DFT results

Within r2SCAN+rVV10, the fluorinated monoclinic ZrO2(001) surface bearing 7.5 bridging F/nm², after 2.8 O/nm² were each substituted by 2 F (periodic surface cell, 1.07 nm² in area) (remark: a rebuilt layer, which a real surface needn't reach; from a provisional projection) is found to have a ⟨ICOHP⟩ before modification (intact back bonds to F and O, surface Zr receiving 1 added F) of -3.78 eV and an average ICOHP of intact back bonds to F and O after modification, for surface Zr bonded to 1 added F of -4.05 eV.